Computed values

Li4(O2)F3 [#166], compare: mixture
functional: BEEF-vdW against the same mixture
formation energy from competing phases (BEEF-vdW): 21 meV per atom

cubic Laves phase NbBe2, compare: mixture
functional: BEEF-vdW against the same mixture
formation energy from competing phases (BEEF-vdW): 23 meV per atom

SrNiIn2 [#63], compare: mixture
functional: BEEF-vdW against the same mixture
formation energy from competing phases (BEEF-vdW): -6 meV per atom

ZrIn3SiTe [#129], compare: mixture
functional: BEEF-vdW against the same mixture
formation energy from competing phases (BEEF-vdW): 51 meV per atom

LiNiF3 [#44], compare: mixture
functional: BEEF-vdW against the same mixture
formation energy from competing phases (BEEF-vdW): 31 meV per atom

Ta4N5 [I4/m], compare: mixture
functional: BEEF-vdW against the same mixture
formation energy from competing phases (BEEF-vdW): 41 meV per atom

LiCuSbO4 [P2/m], compare: mixture
functional: BEEF-vdW against the same mixture
formation energy from competing phases (BEEF-vdW): 65 meV per atom

LiBi [P4/mmm], compare: mixture
functional: BEEF-vdW against the same mixture
formation energy from competing phases (BEEF-vdW): 7 meV per atom

Zr2B2C [#166], compare: mixture
functional: BEEF-vdW against the same mixture
formation energy from competing phases (BEEF-vdW): 32 meV per atom

KY3Zn4Te2 [#166], compare: mixture
functional: BEEF-vdW against the same mixture
formation energy from competing phases (BEEF-vdW): 33 meV per atom

La2NiAuSn2 [#156], compare: mixture
functional: BEEF-vdW against the same mixture
formation energy from competing phases (BEEF-vdW): 40 meV per atom